{"compound": "orthorhombic LaYO3", "method": "DFT-PBEsol", "density [g/cm³]": 6.13, "energy above the convex hull of competing phases [meV atom⁻¹]": 25}
{"compound": "BaPtAu4", "space_group": "P-6m2", "method": "DFT-r2SCAN", "density [g/cm³]": 14.40, "energy above the convex hull of competing phases [meV atom⁻¹]": 5, "cohesive energy [eV per atom]": 4.05, "DOS at the Fermi level [per eV per atom]": 0.22}
{"compound": "BaTmCuS3", "space_group": "Cmcm", "method": "DFT-r2SCAN", "density [g/cm³]": 5.71, "energy above the convex hull of competing phases [meV atom⁻¹]": -72}
{"compound": "YbNiInGa", "space_group": "Pnma", "method": "DFT-r2SCAN", "density [g/cm³]": 9.17, "energy above the convex hull of competing phases [meV atom⁻¹]": 35, "cohesive energy [eV per atom]": 3.50, "DOS at the Fermi level [per eV per atom]": 0.91}
{"compound": "Y2Te2Se", "space_group": "R-3m", "method": "DFT-r2SCAN", "density [g/cm³]": 5.13, "energy above the convex hull of competing phases [meV atom⁻¹]": 104, "cohesive energy [eV per atom]": 4.82}
{"compound": "AuTaV2O8", "space_group": "C2/m", "method": "r2SCAN+U", "density [g/cm³]": 4.59, "energy above the convex hull of competing phases [meV atom⁻¹]": 52}
{"compound": "GdAgHg7Cd3Te4Se8", "space_group": "P1", "method": "HSEsol", "density [g/cm³]": 7.17, "energy above the convex hull of competing phases [meV atom⁻¹]": 81}
{"compound": "Ga8SbBr8Cl7", "space_group": "P2", "method": "rev-vdW-DF2", "density [g/cm³]": 3.58, "energy above the convex hull of competing phases [meV atom⁻¹]": 90}
{"compound": "CuNbF8", "space_group": "P21", "method": "r2SCAN+rVV10", "density [g/cm³]": 3.97, "energy above the convex hull of competing phases [meV atom⁻¹]": 15, "cohesive energy [eV per atom]": 4.48}
{"compound": "GdPaO4", "space_group": "R-3m", "method": "DFT-r2SCAN", "density [g/cm³]": 9.43, "energy above the convex hull of competing phases [meV atom⁻¹]": -176, "cohesive energy [eV per atom]": 7.60}
{"compound": "GaAl4As5", "space_group": "P21", "method": "r2SCAN+rVV10", "density [g/cm³]": 4.04, "energy above the convex hull of competing phases [meV atom⁻¹]": 10, "cohesive energy [eV per atom]": 3.90}
{"compound": "TiTaC2", "space_group": "R-3m", "method": "DFT-r2SCAN", "density [g/cm³]": 9.86, "energy above the convex hull of competing phases [meV atom⁻¹]": 10, "cohesive energy [eV per atom]": 7.84, "DOS at the Fermi level [per eV per atom]": 0.28}
{"compound": "CaHf4O9", "space_group": "I-4", "method": "DFT-r2SCAN", "density [g/cm³]": 9.04, "energy above the convex hull of competing phases [meV atom⁻¹]": 62, "cohesive energy [eV per atom]": 7.51}
{"compound": "Ag8Hg3HfSn3TcTe8Se8", "space_group": "C2", "method": "r2SCAN+rVV10", "density [g/cm³]": 6.52, "energy above the convex hull of competing phases [meV atom⁻¹]": 167, "cohesive energy [eV per atom]": 3.10}
{"compound": "Ir2AgP2Cl", "space_group": "P4/nmm", "method": "DFT-r2SCAN", "density [g/cm³]": 8.19}
{"compound": "MgAs2", "space_group": "I4122", "method": "DFT-r2SCAN", "density [g/cm³]": 3.98, "energy above the convex hull of competing phases [meV atom⁻¹]": 46, "cohesive energy [eV per atom]": 2.91}